Computed values

formula	space group	case	method	formation energy E_f [eV]
Sc2InAl3N6	No. 164	neutral interstitial N, relative to the pure elements, supercell of 48 atoms	PET-OMat-S (machine-learned potential)	3.25